With hybrid DFT (HSE06), we obtain for niobium replacing hafnium paired with tin replacing hafnium (Nb(Hf)–Sn(Hf)) in baddeleyite-type HfO2 (charge -2, spin 1/2, about C1 symmetry, nucleus: Nb with 7 O at 1.95 to 2.28 Å, part of the defect and with the most spin) a net unpaired spin inside the atomic Voronoi polyhedron of 0.767 electrons, a N_s↑ − N_s↓ in the atom's PAW sphere of 0.005 electrons, a PAW-sphere p spin population of the atom of 0.006 electrons and an atomic d spin population ρ_d (PAW sphere) of 0.749 electrons. With r2SCAN on HSE06 geometries, we obtain for iron replacing silicon (Fe(Si)) in beta-SiC (3C polytype, charge +2, spin 1, about Td symmetry, nucleus: C with 4 Si at 1.87 to 1.90 Å, 3.62 Å from the atom with the most spin, mean of 12 alike) (remark: may be spin-contaminated) a net unpaired spin inside the atomic Voronoi polyhedron of 0.001 electrons.